Simulation summary

compound, symmetry, system, theory, remark, result
"MoSSe bilayer on the AbA BcB-to-AbA CaC sliding path, upper layer S-Mo-Se and lower layer Se-Mo-S (bottom to top)", -, "compressive normal stress of 8 GPa across the layers, letters run bottom to top, capital letters denote anions", LDA, not checked against measurements, lattice parameter fixed to that of the isolated monolayer 3.182 Å; change in the potential step ΔV = V(vacuum above) − V(vacuum below) 365.2 mV; switchable out-of-plane polarization P_2D (half the absolute change in dipole per area) 1.617 pC/m; sliding energy barrier 69.10 meV per unit cell; interlayer sliding barrier per unit area 7.883 meV/Å²; max. interlayer shear stress 2139 MPa
the gas-phase ligand exchange Pt(MeCp)(CH3)3 + SiH(CH3)3 → PtH(MeCp)(CH3)2 + Si(CH3)4, -, -, ωB97X-D3(BJ), -, "ΔS‡ (298 K, 1 bar, singlet path, vs. separated reactants) -208.6 J/(mol K); ZPE contribution to ΔH‡ relative to the separated reactants on the singlet surface 6.9 kJ/mol"
amorphous In-Zn oxide (In:Zn = 1:2), -, "O atom (bonded to 2 In and 2 Zn; to 1 In and 3 Zn without the defect; 2.46 Å from the defect) at an O vacancy holding one H (charge +1; as H on metal; the missing O was bonded to 1 In and 3 Zn; nearest metals Zn at 1.9 Å, Zn at 1.9 Å, In at 2.4 Å, Zn at 2.8 Å and In at 3.0 Å)", LAK on r2SCAN geometries, such values missed their lab check; a learned potential made the glass; includes a lasting rearrangement of the glass, NQCC C_Q for ¹⁷O -1.13 MHz
clean Mo(110), -, "band of the antisymmetric C-H stretch of CH3 bonded to Si (2 modes per cell) at the reacting site after the step SiHMe3 → SiMe3* + H*, supercell cross-section 1.1 nm²", r2SCAN+rVV10, such values missed their lab check in r2SCAN+rVV10; the product may have lower forms, intensity-weighted mean harmonic frequency 3085 cm-1; anharmonic frequency (Morse estimate) 2957 cm-1; harmonic band position after H → D exchange 2281 cm-1
"silicon dangling bond with two Si neighbors and one O neighbor, near the interface between Si(001) and Al2O3", -, "0.6 Å into the Si from interface 1, the upper (001) face of Si against Al2O3, total charge 0, reaction: Si• + H2S → Si-SH + H", r2SCAN, "one path at one site in one model; the bonds that change differ from those named; the released atom ends up bonded, not free; only one step of a longer route, starting from an intermediate; only H's modes are counted; not checked against measurements", "change in forward barrier height due to zero-point energy, for hydrogen -0.154 eV; ZPE(TS) − ZPE(initial state), D isotope -0.109 eV; ZPE correction to the reverse activation energy (H) -0.075 eV; zero-point energy correction to the reverse barrier for deuterium -0.053 eV; ZPE correction to the reaction energy (H) -0.079 eV; zero-point energy contribution to ΔE of reaction, with deuterium -0.056 eV"
amorphous indium gallium zinc oxide with an atomic ratio of In:Ga:Zn = 10:1:1, -, "In atom (bonded to 6 O; 3.85 Å from the defect) (the lower in coupling of 2 such) at an O vacancy (charge +2; the missing O was bonded to 2 In and 1 Zn; nearest metals Zn at 1.7 Å, In at 2.5 Å, In at 2.6 Å, In at 3.4 Å and In at 3.5 Å)", HSE06 on r2SCAN geometries, "such values missed their lab check, which had only other elements; a learned potential made the glass; the sign means little, as η is near 1", ¹¹⁵In nuclear quadrupole coupling constant (C_Q) 136 MHz
clean Cu(100), -, "ordered monolayer of the thiol C11H22S (R-SH → RS* + ½ H2, R = undec-10-enyl), 4.51 molecules/nm², 2 per cell", r2SCAN+rVV10 on rev-vdW-DF2 geometries, not checked against measurements; without the metal adatoms that real thiolates bind, "ΔE_rxn per molecule (vs uncoated surface + gas, negative if favourable) -2.55 eV"
V_OH defect (one H inside an O vacancy) in a-In-W-Zn-O with In:W:Zn = 3:1:2, -, mean of the values at the individual sites, HISS, a learned potential made the glass; not checked against measurements, "energy change per H on filling the vacancy from H2 gas (negative if energy is released), charge state 0 when empty and +1 when filled, E_F = E_C 0.50 eV; energy change per H on filling the vacancy from H2 gas (negative if energy is released), charge state +2 when empty and +1 when filled, E_F = E_C -1.23 eV"
rutile germanium oxide, -, "Ir substitutional on Ge, lowest-energy configuration for each charge state", HSE06, the supercell may bias an open shell's anisotropy; not checked against measurements, "hydrostatic strain-induced shift in formation energy for charge state q = 0 at ΔV/V = -1.5% 104 meV; hydrostatic strain-induced shift in formation energy for charge state q = 0 at ΔV/V = +1.5% -96 meV; formation enthalpy change of the defect in charge state 0 with -2% equibiaxial strain in the (001) plane 84 meV; formation enthalpy change of the defect in charge state 0 with +2% equibiaxial strain in the (001) plane -14 meV; change in defect formation energy at -1% strain under uniaxial stress along [100], charge state 0 6 meV; change in defect formation energy at +1% strain under uniaxial stress along [100], charge state 0 -8 meV"
unfunctionalized TiN(100), -, "ordered monolayer of the sulfonic acid C4H10O3S (R-SO3H → RSO3* + ½ H2, R = butyl), 3.2 molecules/nm², 2 per cell", r2SCAN+rVV10 on rev-vdW-DF2 geometries, not checked against measurements, "ΔE_rxn per molecule (vs uncoated surface + gas, negative if favourable) -3.28 eV; WF of the uncoated surface 2.79 eV"
reaction Ir(MeCp)(chd)* → Ir(cyclo[CH2CHCHCHCHCH])(MeCp)* + H* on Ir(211) precovered with 1.6 (MeCp) per nm², -, "1.82 nm² cell, chd: 1,3-cyclohexadiene", optB88-vdW//rev-vdW-DF2, the same calculation in rev-vdW-DF2 missed its lab check on clean surfaces' barriers, transition-state energy referenced to the vapor-phase reactant -1.91 eV
amorphous indium gallium zinc oxide with an atomic ratio of In:Ga:Zn = 3:2:1, -, "O atom (of a hydroxyl; neighbours Ga at 1.87 Å (which has 4 O), In at 2.18 Å (6 O); H at 1.028 Å; 1.03 Å from the defect) at interstitial H (charge +1; as a hydroxyl; nearest metals Ga at 2.3 Å, Zn at 2.5 Å, Ga at 2.7 Å, In at 2.7 Å and Ga at 3.0 Å)", HSE06 on r2SCAN geometries, such values missed their lab check; a learned potential made the glass, NQCC C_Q for ¹⁷O 5.08 MHz; EFG asymmetry parameter η 0.26
heavily doped InAs (F-43m) with 3.12% substitution of In by Zr ([Zr] = 5.6×10²⁰ cm⁻³), -, "periodic array of neutral dopants, at the undoped r2SCAN+rVV10 lattice, site symmetry 222, no spin-orbit coupling", r2SCAN, "not checked against measurements; another form is close in energy, and other methods may prefer it; dopant states pin the Fermi level, so the carrier count is an estimate", "conduction band velocity normalized to the undoped band's at the level one electron per dopant would reach (corrected for the dopant array's band folding) 0.85; retained spectral weight (unfolded conduction band, at the level for 1 electron/dopant) 78 %; zirconium admixture in the conduction band at the level reached if each dopant gave one electron 5.4 %; fraction of the conduction band on the replaced host atom prior to doping, at the filling level for one electron per dopant 2.0 %"
a-InZnO (In:Zn = 5:1), -, "O atom (neighbours Zn at 1.92 Å (which has 4 O), In at 2.04 Å (4 O), In at 2.07 Å (5 O)), quenched structure 4, no defects, broadening of 1 eV, energy axis shifted so the ZnO peak matches experiment", LAK with a full core hole on r2SCAN geometries, such values missed their lab check; a learned potential made the glass, "rising-edge energy at 0.25 Mb in the O K-edge absorption spectrum 531.42 eV; normalized first moment of the O K-edge XAS spectrum over 528–548 eV 538.60 eV; E_peak (O K-edge XAS, peak 1 of 4) 533.2 eV; absorption peak position E_peak at the O K edge (peak 2 of 4) 537.0 eV; E_peak (O K-edge absorption, peak 3 of 4) 543.5 eV; energy position of peak 4 of 4 in the O K-edge X-ray absorption near-edge structure 546.7 eV"
N2O* → NO* + N* on acac-precovered Rh(111) (1.9 acac/nm²), -, "1.57 nm² cell, acac: acetylacetonate", rev-vdW-DF2, this method missed its lab check on clean surfaces' barriers, activation barrier relative to the adsorbed reactant 0.26 eV; reverse reaction barrier with respect to separately adsorbed products 2.20 eV; transition-state energy referenced to the vapor-phase reactant -0.38 eV
wurtzite AlN, P63mc, "Zn on Al's site next to a vacancy of N, net spin 0 μB at charge +2 and 1 μB at charge +1", DD-r2SCAN + one-dimensional multiphonon theory with HSE06 coupling, "such values missed their lab check badly, and real capture can be far faster", "hole-capture cross section of the +1 charge state at 300 K, direct multiphonon process 1.9e-19 cm²"
monoclinic hafnium dioxide, "P21/c, no. 14", "La substitutional on Hf neighboring a W substitutional on Hf, charge +2, spin 1/2, about C1 symmetry, nucleus: La with 7 O at 2.30 to 2.42 Å, part of the defect, 4.38 Å from the atom with the most spin", PBEsol on HSE06 geometries, -, spin-up minus spin-down electron count in the atom's Voronoi cell 0.026 electrons
N on Si's site with added H near the interface of SiO2 on Si(001) (model 3), -, 3.9 Å into the Si from interface 1, r2SCAN, one site in one model; this method missed its lab check, "length of the Si-H bond, charge 0 1.484 Å; silicon–hydrogen harmonic stretching wavenumber, charge state 0 2215 cm-1; anharmonic ν(Si-H), q = 0 2143 cm-1; harmonic ω(Si-D) at charge state 0 1593 cm-1; anharmonic Si-D stretching frequency, charge state 0 1556 cm-1"
HfZrO4, Pc, "Ta on Hf's site next to interstitial H, polar orthorhombic phase, Hf and Zr in alternate (001) planes, charge +1, spin 1/2, about C1 symmetry", r2SCAN on HSE06 geometries, this charge is never the stable one, combined contribution of all hydrogen atoms to the net spin magnetisation 0.02 electrons; combined contribution of all hafnium atoms to the net spin magnetisation 0.02 electrons; combined contribution of all oxygen atoms to the net spin magnetisation 0.22 electrons; combined contribution of all tantalum atoms to the net spin magnetisation 0.64 electrons; combined contribution of all zirconium atoms to the net spin magnetisation 0.10 electrons
0.5 ML O/W(110) in the (2×1) phase with O in threefold hollows, -, "reaction TiCl4 → TiCl3* + Cl* (dissociative adsorption), periodic surface cell, 1.13 nm²", r2SCAN+rVV10, not checked against measurements, "adsorption energy before reaction, E(adsorbed) − E(separated) -1.63 eV; energy change on going from the separated reactants to the product -2.61 eV"
a-InGaO (In:Ga = 1:5), -, "O atom (bonded to 1 In and 2 Ga; 2.64 Å from the defect) at an O vacancy holding one H (charge +1; as H on metal; the missing O was bonded to 1 In and 2 Ga; nearest metals Ga at 1.7 Å, In at 2.1 Å, Ga at 2.3 Å, Ga at 3.2 Å and Ga at 3.4 Å)", HSE06 on r2SCAN geometries, such values missed their lab check; a learned potential made the glass, NQCC C_Q for ¹⁷O 6.37 MHz
the aqueous cleavage of the Si-O bond of SiH2(SiH3)-OH (a cluster model of silicon) by OH⁻, -, "3 further explicit waters, etchant at 1 mol/L, associative path", ωB97M-V/SMD//B3LYP-D4, this method missed its lab check, "maximum Gibbs energy rise from the reactants or any minimum to a later transition state at 25 °C 50.4 kJ/mol; log10 of the Eyring rate constant per bond (s⁻¹) at 25 °C and 1 M etchant 4.0; log k_2 (Eyring, per bond, k_2 in M⁻¹ s⁻¹, 25 °C, infinite dilution) 5.7"
gaseous SbCl3(py), -, name: trichloro(pyridine)antimony, G0W0@ωB97X-D3(BJ)//ωB97X-D3(BJ), not checked against measurements, "ionization energy of occupied level 14, counted from the highest, degenerate levels grouped 15.7 eV; ionization energy of occupied level 15, counted from the highest, degenerate levels grouped 16.9 eV; ionization energy of occupied level 16, counted from the highest, degenerate levels grouped 16.9 eV; ionization energy of occupied level 17, counted from the highest, degenerate levels grouped 17.7 eV; ionization energy of occupied level 18, counted from the highest, degenerate levels grouped 18.5 eV; ionization energy of occupied level 19, counted from the highest, degenerate levels grouped 21.3 eV"
titanium monosilicide, "Pnma, no. 62", "additional atom of titanium, occupying a Si site after displacing its Si atom", PBEsol, it's magnetic in only some functionals, "on-site magnetic moment of the Ti point defect, component along the net moment of the supercell 0.00 μB"
wurtzite cadmium(II) sulfide, -, Rh substitutional on Cd, r2SCAN+rVV10, -, Bader charge on Rh for defect charge state q = +2 0.66 e; Bader charge on Rh for defect charge state q = +1 0.65 e; Bader charge on Rh for defect charge state q = 0 0.62 e
additional Cl atom in a-Ti35Si22N43, -, "averaged over cells, tunneling neglected", PBEsol + harmonic transition-state theory on rescaled r2SCAN geometries and vibrations, "not checked against measurements; a site's energy may be too low, if the glass itself settled; a most stable site has a host atom moved to another place, and a lower one may have been missed; mostly host atoms move at a saddle, so the prefactor is poor; the glass itself settled at a site, which makes this unsure; the chain of hops may not join up in DFT; for H in metallic glasses such barriers are mostly above the measured ones; a learned potential made the glass; may be off by several orders of magnitude", log10 of the diffusion coefficient in m²/s at 25 °C -67.3; log10 of the diffusion coefficient in m²/s at 100 °C -55.2; log10 of the diffusion coefficient in m²/s at 400 °C -33.7
Dy2O3, Ia-3, interstitial Ti, r2SCAN with HSE06 band edges, a lower state may be missing; an unsure finite-size correction; such peaks were too low in GaN, emission peak energy for radiative electron capture in charge state +4 1.63 eV
three-N-backbonded Ga dangling bond plus SH near the interface between Si3N4 and the polar faces of GaN, -, "depth 0.6 Å in the GaN, Ga-polar (0001) face against Si3N4, interface 1", r2SCAN, "one site in one model; the site was built around H, so may be tight; a lower structure may be missing; the passivant also bonds to other atoms; a nearby site is lower; a lower state of another sort isn't counted; the defect moves or rebonds away from this site; its depth differs with its charge; not checked against measurements", "binding energy of SH at the defect relative to a free SH radical (positive if bound), same charge 0 before and after 2.54 eV; passivation energy relative to a free SH radical (positive for binding), mid-gap Fermi level in GaN 1.76 eV"
"the aqueous cleavage of the Si-O bond of SiF-O at a corner of the cube Si8O12, whose other corners bear H (a cluster model of SiO2) by H3PO4", -, "3 further explicit waters, etchant at 1 mol/L, associative path", LC-ωPBE-D3(BJ)/SMD//B3LYP-D4, this method missed its lab check, maximum Gibbs energy rise from the reactants or any minimum to a later transition state at 25 °C 68.7 kJ/mol; log10 of the Eyring rate constant per bond (s⁻¹) at 25 °C and 1 M etchant 0.8
Mg substituting for Co at the coincidence interface of Si-terminated CoSi2(111) with two sheets of graphene, -, "1 solute per 1.10 nm², 3:7 surface-cell coincidence, twist 10.9°, graphene strain 0.1% and 0.1%", RPBE+D4, "the same calculation in r2SCAN missed its lab check; an idealized interface, with no sites tried inside the graphene; its dispersion energy is unsure; its electronic state is unsure", "Rice-Wang change in work of separation per solute atom, solute on the CoSi2 fracture surface (negative if embrittling) 0.07 eV"
a-GaZnO (Ga:Zn = 1:5), -, "Zn atom (bonded to 4 O at 1.89 to 1.99 Å), quenched structure 6, no defects", r2SCAN, such values missed their lab check; a learned potential made the glass, ⁶⁷Zn C_Q 17.6 MHz; EFG asymmetry parameter η 0.13
(2×1)-reconstructed Ge(100) surface with one OH/H pair on every dimer and all OH on the same side of the row, -, "etch step (*Ge)2(*GeH)Ge(OH) + HCl(g) → (*Ge)2GeCl(OH) + *GeH2 (HCl breaking the Ge-Ge dimer bond), reacting Ge with initial Ge–O 1.80 Å and Ge–Ge 2.44, 2.45, 2.51 Å, 2.51 Å bond cleaved, 1.28 nm² supercell", HSE06-D3(BJ)//r2SCAN+rVV10 with a ωB97M-V cluster correction, not checked against measurements; a proton is already shared or passed in the adsorbed state, E_ads = E(surface + reactant) − E(surface) − E(reactant) -0.68 eV